DFT results

With LAK on r2SCAN geometries, we obtain for an O atom (bonded to 1 In, 1 Ga and 2 Zn; 3.91 Å from the defect) at interstitial H (charge +1; as a hydroxyl; nearest metals Zn at 2.2 Å, Zn at 2.4 Å, Zn at 2.7 Å, In at 2.7 Å and In at 2.9 Å) in amorphous InGaZnO4 (remark: such values missed their lab check; a learned potential made the glass) an electric quadrupole coupling constant C_Q of the O-17 nucleus of -1.24 MHz. With HSE06, we obtain for Y on the Si site (YSi) in α-quartz silicon(IV) oxide (space group P3₂21) (global-minimum configuration found for each charge state) (remark: the supercell may bias an open shell's anisotropy; not checked against measurements) a change in defect formation energy at -1.5% volumetric strain under hydrostatic deformation, charge state 0 of 65 meV, a change in defect formation energy at +1.5% volumetric strain under hydrostatic deformation, charge state 0 of -60 meV, a change in defect formation energy at -2% biaxial strain in the (001) plane for charge state 0 of 203 meV, a change in defect formation energy at +2% biaxial strain in the (001) plane for charge state 0 of -174 meV, a ΔE_form (-1% strain, uniaxial stress ∥ [100], q = 0, most stable orientation) of -34 meV and a ΔE_form (+1% strain, uniaxial stress ∥ [100], q = 0, most stable orientation) of -112 meV.